NaCl-type GaN with 6.25% Zn and 2.08% W substitution on the cation sublattice, unstressed, disorder represented by a single Ga44Zn3WN48 quasirandom cell by r2SCAN+rVV10 => average AIM (Bader) charge of Ga 1.76 e, average AIM (Bader) charge of Zn 1.22 e, average AIM (Bader) charge of W 2.62 e, average AIM (Bader) charge of N -1.74 e
wurtzite GaN with Be on 25% of the cation sites and Ge on 25% of the cation sites, stress-free, one quasi-random Ga24Be12Ge12N48 cell by r2SCAN+rVV10 => average AIM (Bader) charge of Ga 1.66 e, average AIM (Bader) charge of Be 1.73 e, average AIM (Bader) charge of Ge 2.06 e, average AIM (Bader) charge of N -1.78 e